When the reaction O-H* + SiMe2(tBu)(NMe2) → O-SiMe2(tBu)* + HNMe2 (SiMe2(tBu)(NMe2) = (tert-butyl)(dimethylamino)dimethylsilane) on methyl-terminated amorphous SiO₂ with residual OH (2.8 Si-CH₃ and 1.4 OH per nm²), a model of SiOCH (1.45 nm² supercell) is calculated with rev-vdW-DF2//r2SCAN+rVV10 (remark: r2SCAN+rVV10 missed its lab check on barriers; one patch of a glass that a learned potential made; the slab may have a lower form), the activation barrier (from the adsorbed state) is 0.59 eV and the transition-state energy (relative to the separated reactants) is -0.23 eV.